{"compound": "amorphous SiO2 with 4.1 OH per nm²", "system": "reaction C2F3O2* + H2O → CF3COOH + OH* at a full inhibitor layer of CF3COOH (bound by CF3COOH + OH* → C2O2F3* + H2O; 3.4 per nm²), 1.45 nm² cell, gas at 10 Pa", "method": "transition-state theory on HSE06-D3(BJ)//r2SCAN+rVV10", "remark": "r2SCAN+rVV10 missed its lab check on layers' densities and losses; one patch of a glass that a learned potential made; the slab has a lower form; with estimated vibrations", "E_a,des of the gaseous product at 250 °C (Arrhenius) [eV]": 0.59, "log10(k_des/s⁻¹) of the gaseous product at 250 °C": 11.5}
{"compound": "non-crystalline HfO2 with 6.7 surface OH groups per square nanometer", "system": "reaction [C2H5O]* + Hf(NEtMe)4 → NEtMe* + [C2H5O]Hf(NEtMe)3 (Hf(NEtMe)4 = tetrakis(ethylmethylamido)hafnium) at a full inhibitor layer of ethanol (bound by EtOH + OH* → C2H5O* + H2O; 5.9 per nm²), less one molecule per cell,, lateral cell area 1.19 nm², under 10 Pa of gas", "method": "transition-state theory on r2SCAN+rVV10", "remark": "not checked against measurements; one patch of a glass that a learned potential made; the separated products may be too high; with estimated vibrations", "E_a,des of the gaseous product at 250 °C (Arrhenius) [eV]": 0.79, "log10 of the prefactor of desorption of the gaseous product in s⁻¹ at 250 °C": 19.4, "log10(k_des/s⁻¹) of the gaseous product at 250 °C": 11.8}
{"compound": "clean TiN(100) surface", "system": "reaction C4H4N* + H2 → pyrrole + H* at a full inhibitor layer of pyrrole (bound by pyrrole → C4H4N* + ½ H2; 3.9 per nm²), lateral cell area 1.78 nm², under 10 Pa of gas", "method": "transition-state theory on r2SCAN+rVV10", "remark": "this method missed its lab check on layers' densities and losses", "E_a,des of the gaseous product at 250 °C (Arrhenius) [eV]": 0.77, "log10 of the prefactor of desorption of the gaseous product in s⁻¹ at 250 °C": 17.6, "log10(k_des/s⁻¹) of the gaseous product at 250 °C": 10.3}
{"compound": "amorphous WO3, OH coverage 4.1 nm⁻² (native WOx model)", "system": "reaction C4H10O3P* + H2 → BuPO3H2 + H* at a full inhibitor layer of butylphosphonic acid (bound by BuPO3H2 + OH* → PC4H10O3* + H2O; 1.4 per nm²), lateral cell area 1.46 nm², under 10 Pa of gas", "method": "transition-state theory on rev-vdW-DF2//r2SCAN+rVV10", "remark": "r2SCAN+rVV10 missed its lab check on layers' densities and losses; one patch of a glass that a learned potential made; other bonds change too", "E_a,des of the gaseous product at 250 °C (Arrhenius) [eV]": 0.92, "log10(k_des/s⁻¹) of the gaseous product at 250 °C": 11.7}
{"compound": "bare (111) face of copper", "system": "reaction C8H17S* + H2 → OctSH + H* at a full inhibitor layer of 1-octanethiol (bound by OctSH → C8H17S* + ½ H2; 6.1 per nm²), lateral cell area 1.48 nm², under 10 Pa of gas", "method": "transition-state theory on rev-vdW-DF2//r2SCAN+rVV10", "remark": "r2SCAN+rVV10 missed its lab check on layers' densities and losses", "E_a,des of the gaseous product at 250 °C (Arrhenius) [eV]": 1.25, "log10(k_des/s⁻¹) of the gaseous product at 250 °C": 8.3}